compound	symmetry	system	theory	strain normal to the (0001) plane [%]
trigonal ordered Hf₀.₇₅Zr₀.₂₅S₀.₇₅Se₁.₂₅	P3m1	+2.4% biaxial strain in the (0001) plane	PBE+D3(BJ)	-1.031
rhombohedral ordered Sc₀.₆In₀.₂Al₀.₂N	R3m	+3.6% biaxial strain in the (0001) plane	DFT-LDA	-1.809